DFT results

With DFT-PBEsol, we obtain for GaSc2YN4 (Cm) (pressure: 12 GPa) a longest center-to-vertex distance in the Sc coordination polyhedron of 2.310 angstrom and a ΔV/V_0 of -5.757 %.

With DFT-PBEsol, we obtain for Ni2YSi2 (I4/mmm) (+2.25% (001) biaxial strain, out-of-plane dimension fixed) a density of states N(E) averaged over approximately E_F ± 0.2 eV of 0.597 states/eV per atom, a ΔE vs. the undeformed cell of 14.10 meV per atom and a mean in-plane stress σ_∥ (positive = tensile) of 6.651 GPa.

With DFT-PBEsol, we obtain for a two-dimensional crystal of PbCdO2 (remark: doubtful) an EA of 2.49 eV.

Calculations on Ni3PtFe4 (I4/mmm) with EAM (force field) yield an incompressibility of 159 GPa.